Computed values

crystal, symmetry, case, method, remark, result
the gas-phase reaction GaF3(C2H4) → GaF3 + C2H4, -, -, a collision-limit estimate on ωB97M(2)//PBE0-D3(BJ), not checked against measurements, "log10(k∞,max/s⁻¹) at 200 °C 9.1; log10(k∞,max/s⁻¹) at 300 °C 10.4; log10(k∞,max/s⁻¹) at 400 °C 11.3"
hexagonal La2O3, -, "magnesium-vacancy pair (MgLa–VLa), in the lowest-energy configuration along its migration path", DD-r2SCAN, the pair may not be bound; a rival form or path lies close; not checked against measurements, "relaxation volume ΔV_rel of the -4 charge state, Fermi energy at the valence band edge 3.5 Å³; relaxation volume in charge state -4 with the Fermi level at the conduction band minimum 1.5 Å³"
a-InGaZnO (In:Ga:Zn = 4:2:3), -, "O atom (bonded to 1 In and 2 Ga; 3.12 Å from the defect) at interstitial H (charge -1; as H on metal; nearest metals Zn at 1.7 Å, In at 2.0 Å, Zn at 2.4 Å, Ga at 3.2 Å and In at 3.2 Å)", DFT-r2SCAN, such values missed their lab check; a learned potential made the glass; usually not the lowest form at this charge, oxygen-17 quadrupolar coupling C_Q 5.21 MHz; asymmetry η_Q of the quadrupole coupling tensor 0.30
ferroelectric orthorhombic HfO2, -, lead dopant on a hafnium site (PbHf), DFT-r2SCAN, this charge state isn't settled, "nearest-neighbour distance d_NN of Pb (neighbour: O), charge +2 2.06 Å; off-center distance of the Pb dopant, charge state +2 0.14 Å; nearest-neighbour distance d_NN of Pb (neighbour: O), charge +1 2.09 Å; off-center distance of the Pb dopant, charge state +1 0.05 Å"
a-SiO2 between two W(110) contacts (1.8 extra O/nm²), -, Si atom (bonded to 2 O at 1.62 to 1.76 Å and 2 W at 2.36 to 2.85 Å; 1.9 Å into the amorphous SiO2 from the electrode's outer plane) in a stack, DFT-r2SCAN, "one small model of the interface; the stack has a lower, rebuilt form", Bader partial charge q of silicon (ground state) 1.35 e; electron gain on the core-hole atom in bands within about 1 eV of the Fermi level 0.02
gaseous GeI4, -, name: germanium tetraiodide, r2SCAN-D4//ωB97X-D3(BJ), this method's mean absolute error is over its lab check's limit, vertical ionization energy 8.88 eV
P4mm KNbO3(001) slab between two SrO-terminated SrMoO3(001) electrodes held at the same potential, -, "17 cation planes thick, ending in NbO2, cubic perovskite SrMoO3 strained to fit the film, abrupt single-domain model, at the interface that the polarization points away from", r2SCAN+rVV10, not checked against measurements, number of contacts per unit area between film Nb and electrode O atoms 6.3 per nm²; length of the shortest contact between niobium in the film and oxygen in the electrode 2.08 Å; average Nb(film)–O(electrode) contact distance 2.08 Å; number of contacts per unit area between film O and electrode Sr atoms 25.4 per nm²; length of the shortest contact between oxygen in the film and strontium in the electrode 2.71 Å; average O(film)–Sr(electrode) contact distance 2.71 Å
Ge(111):F (1 F per top Ge), -, "etch step (*Ge)3GeF + HF(g) → (*Ge)2GeF2 + *GeH (HF breaking the Ge-Ge back bond), 1.25 nm² surface cell", r2SCAN+rVV10, -, "transition-state shift in the cell's outward dipole moment, referenced to the surface before the step 0.03 e Å; partial atomic charge (Hirshfeld) of the reacting F in the transition structure -0.09 e; partial atomic charge (Hirshfeld) of the reacting H in the transition structure 0.05 e; outward supercell dipole with surface-bound products minus that of the starting surface -0.05 e Å"
"Zn at the Cu/TaN coincidence phase boundary, (111) plane of Cu against the Ta-terminated (0001) plane of WC-type TaN", -, "area per solute 0.66 nm², supercell with 4:3 surface cells, rotation angle 30°, in-plane strains in TaN of -0.6% and -0.6%", DFT-r2SCAN, "not checked against measurements; an idealized interface, with no sites tried inside the TaN; the host has moments that may be an artifact; the conductor would break within itself first", "E_seg,FS (solute, bulk Cu substitutional site to Cu fracture surface, negative if bound) -0.25 eV"
gas-phase reaction As(OMe)3 + H2O → As(OH)(OMe)2 + MeOH, -, -, transition-state theory on r2SCAN-D4//PBE0-D3(BJ), not checked against measurements; the barrier from the reactants' complex may be much higher, log10 of the rate per molecule in s⁻¹ at a co-reactant partial pressure of 100 Pa and 200 °C -7.6; log10 of the rate per molecule in s⁻¹ at a co-reactant partial pressure of 100 Pa and 300 °C -5.9; log10 of the rate per molecule in s⁻¹ at a co-reactant partial pressure of 100 Pa and 400 °C -4.7
"hydroxylated α-Al2O3(0001), with 15.3 bridging OH per nm²", -, "band of the bend of CH bonded to two C and Hf (mixed with the bend of OH bonded to two Al; the 6th highest in wavenumber of 8 such; one mode per cell) at the reacting site after the step O-H* + Hf(MeCp)2Me(OMe) → O-Hf(MeCp)2(OMe)* + CH4, 1.4 nm² cell", DFT-PBEsol, such values missed their lab check in r2SCAN+rVV10; the product may have lower forms, harm. freq. 873 cm-1
amorphous InGaZnO4 (cooled at 270 K/ps), -, "O atom (bonded to 1 In, 2 Ga and 1 Zn at 1.88 to 2.34 Å), defect-free, quenched sample 5", DFT-r2SCAN, such values missed their lab check; a learned potential made the glass, oxygen-17 quadrupolar coupling C_Q -3.02 MHz; asymmetry η_Q of the quadrupole coupling tensor 0.56
I loss from SiI3CH3* to give SiI2CH3* and I* on the Si-terminated (210) facet of TiSi (axis convention b < c < a), -, -, rev-vdW-DF2, this method missed its lab check; the saddle is mainly another motion than the bond's breaking, transition-state energy referenced to the vapor-phase reactant -1.96 eV
Ta, Im-3m, -, LAK, not checked against measurements, ballistic conductance per unit area across the (001) plane 1.69 ×10¹⁵ S/m²; ballistic conductance per unit area across the (110) plane 1.63 ×10¹⁵ S/m²; ballistic conductance per unit area across the (111) plane 1.63 ×10¹⁵ S/m²; orientation-averaged ballistic conductance per unit area 1.65 ×10¹⁵ S/m²
"Sn(NMe2)4 adsorbed on bare α-quartz SiO2(0001), closed by siloxane bridges", -, "molecular adsorbate, areal density 0.70 nm⁻²", RPBE-D3//r2SCAN+rVV10, not checked against measurements, adsorption energy E_ads (negative = exothermic) -0.69 eV
ZrO2, P42/nmc, phosphorus dopant on an oxygen site (PO), DD-RSH-CAM, an unsure finite-size correction; this method missed its lab check, (7+/-) transition level above the valence band 4.37 eV; (7+/-) transition level below the conduction band 2.30 eV
Si vacancy in the terminating Si layer of C40 NbSi2(10-10), -, top atoms rearranged into the most stable geometry found in the bulk-terminated surface cell, PBEsol + transition-state theory with r2SCAN vibrations, the same calculation in r2SCAN missed its lab check on pure metals' adatoms, "log₁₀(D_⊥ / cm² s⁻¹) of the defect at 300 °C, perpendicular to [010] -21.7; log10 surface mass diffusivity δD [cm³/s], stoichiometric crystal, across [010], 100 °C -44.0; log10 surface mass diffusivity δD [cm³/s], stoichiometric crystal, across [010], 300 °C -31.7; log10 surface mass diffusivity δD [cm³/s], stoichiometric crystal, across [010], 400 °C -28.3"
bare W(110), -, "C atom (in C6H5S; bonded to 2 C and S, and to W of the surface) of reacted PhSH (split into C6H5S (on W) and H (on W)), coverage 0.88 per nm²", RPBE ΔSCF on r2SCAN+rVV10 geometries, not checked against measurements; other products may be lower, "core-level C 1s binding-energy shift (relative to C bonded to 2 C and S in gaseous PhSH, after adding the adsorbate-free surface's work function) -1.96 eV"
"model native oxide of W: a-WO3, 4.1 OH nm⁻²", -, "reaction O-H* + MoF6 → O-MoF5* + HF, 1.46 nm² supercell", ωB97M-V//r2SCAN+rVV10, r2SCAN+rVV10 missed its lab check on barriers; one patch of a glass that a learned potential made, activation energy E_a referenced to the adsorbed state 0.98 eV; ΔE_TS (vs. separated reactants) 0.48 eV
gaseous RuMe⁺, -, "quintet, cation of: methylruthenium", ωB97X-D3(BJ), a ground state's spin is unsure, ZPE 0.928 eV; ω_min (harmonic) 529 cm-1; highest vibrational frequency in the harmonic approximation 3152 cm-1
the reaction CH2CHCH* → CHCHCH* + H* on Cu(111), -, -, harmonic transition-state theory on RPBE//rev-vdW-DF2, -, "base-10 logarithm of the forward reaction rate constant in s⁻¹ at 200 °C 2.5; base-10 logarithm of the forward reaction rate constant in s⁻¹ at 300 °C 4.4; base-10 logarithm of the forward reaction rate constant in s⁻¹ at 400 °C 5.7; log10 of the site-normalized backward rate constant in s⁻¹ at unit coverages, 300 °C 8.1"
the reaction SiCl2I2* → SiClI2* + Cl* on Ni/Si-terminated NiSi(111), -, -, harmonic transition-state theory on optB88-vdW//rev-vdW-DF2, "the same calculation in rev-vdW-DF2 missed its lab check on barriers; a lower path, on which other bonds change too, may exist; only an estimate, as no saddle converged", "base-10 logarithm of the forward reaction rate constant in s⁻¹ at 200 °C 7.1; base-10 logarithm of the forward reaction rate constant in s⁻¹ at 300 °C 8.0; base-10 logarithm of the forward reaction rate constant in s⁻¹ at 400 °C 8.7; log10 of the site-normalized backward rate constant in s⁻¹ at unit coverages, 300 °C -6.8; log10 of the reactive sticking coefficient at 300 °C -2.8"
MoSi2, I4/mmm, "free-standing 1.02 nm diameter [001] nanowire, 48 atoms per repeat, as Mo16Si32", DFT-r2SCAN, not checked against measurements, formation energy per atom relative to the parent bulk crystal at 0 K 0.771 eV per atom; excess energy per unit nominal surface area at 0 K 2.36 J m-2
gaseous Mo(NtBu)⁻, -, "quartet, anion of: (tert-butylimido)molybdenum", ωB97X-D3(BJ), -, ZPE 3.409 eV